P adatom layer on the Si-terminated (112) face of tetragonal-phase MoSi₂, A = 1.24 nm² / RPBE//rev-vdW-DF2 (remark: not checked against measurements; the surface itself rearranges) / average formation energy per adsorbed species at 7.3 per square nanometre, relative to PH₃ and H₂ in the gas phase -0.40 eV
the gas-phase dissociative electron attachment e⁻ + CH3F → CH2F⁻ + H / r2SCAN-D4//ωB97X-D3(BJ) (remark: not checked against measurements) / thermodynamic threshold energy at 0 K 4.07 eV
β-Ga2O3 (C2/m) with Br on 2.78% of the O sites (1.6×10²¹ cm⁻³), periodic array of neutral dopants, site beside 3 Ga (1 of them tetrahedral), at the undoped r2SCAN lattice, no spin-orbit coupling / LAK on r2SCAN geometries (remark: the same calculation in HSE06 missed its lab check; forms that distort the whole host were lower) / Burstein–Moss shift ΔE_BM (undoped host, rigid bands, same electron concentration) 1.350 eV / rigid-band conductivity effective mass of the pure host at the same free-electron density 0.483 m₀ / unscreened ħω_p (undoped host, rigid bands, same electron concentration) 2.13 eV
thermal ALD of Mo on Mo(321) from MoO2Br2, then NH3, doses: 10 Pa for 2 s then 100 Pa for 10 s, with 5 s purges / a mean-field microkinetic model on optB88-vdW//rev-vdW-DF2 (worse than guessing on published processes) (remark: this model missed its lab check; every site acts as a step edge in the model; saturation is unsure, as dense layers rebuild the surface; no growth of Mo, with solid MoO2 favoured; that may be false, as this functional puts deposition too far uphill) / net GPC (Mo, 100 °C) 0.00 atoms/nm² / net GPC (Mo, 300 °C) 0.00 atoms/nm² / net GPC (Mo, 400 °C) 0.00 atoms/nm²
a-InGaZnO₄ (low density, 4.75 g/cc), In atom (bonded to 5 O and 1 H; to 6 O without the defect; 2.13 Å from the defect) at an O vacancy holding two H (charge 0; as two H on metals; the missing O was bonded to 2 In, 1 Ga and 1 Zn; nearest metals In at 2.0 Å, Ga at 2.3 Å, In at 2.5 Å, Zn at 2.5 Å and Zn at 3.4 Å) / HSE06 on r2SCAN geometries (remark: such values missed their lab check, which had only other elements; a learned potential made the glass) / C_Q(¹¹⁵In) 228 MHz
reaction Ru(acac)3* + O* → Ru(acac)2* + CH3C(O)2CHC(CH3)O* on Ru(10-11), acac: acetylacetonate / optB88-vdW//rev-vdW-DF2 (remark: the same calculation in rev-vdW-DF2 missed its lab check; close to its periodic image, so may depend on the cell's size; the barrier may be far too high, as the path may not begin at the reactant's lowest pose; only an estimate, as no saddle converged) / activation barrier with respect to the separately adsorbed reactants 2.32 eV
chlorinated (1̄11) facet of m-HfO₂ carrying 9.2 Cl per square nanometre, reaction Hf(PEt3)* + PEt3(g) → Hf(PEt3)2* at a top Hf atom (originally bonded to 4 O and 3 Cl), cell area 1.31 nm² / ωB97M-V//r2SCAN+rVV10 (remark: not checked against measurements; a state may be metastable; crowded by its periodic images; includes the strain of a crowded layer; may include a rearrangement of the surface) / energy of reaction for ligand uptake -1.28 eV
wurtzite CoO(0001) with 5.7 bridging OH per nm² (a model of cobalt's native oxide) versus amorphous HfO2 with 6.7 OH per nm², initial uptake of MoO2Cl2 with no inhibitor, precursor partial pressure 10 Pa / transition-state theory on HSE06-D3(BJ)//r2SCAN+rVV10 (no better than guessing on published processes) (remark: r2SCAN+rVV10 missed its lab check on sticking probabilities; first steps on ideal surfaces, not a film's selectivity; one patch of a glass that a learned potential made; this approach missed its lab check on selectivity; uptake on oxidised Co may be too high) / log₁₀ of the uptake-rate ratio of oxidized Co to HfO₂ at 250 °C 0.0 / log₁₀ of the uptake-rate ratio of oxidized Co to HfO₂ at 400 °C 0.0 / log₁₀ of the uptake-rate ratio of oxidized Co to HfO₂ at 550 °C 0.0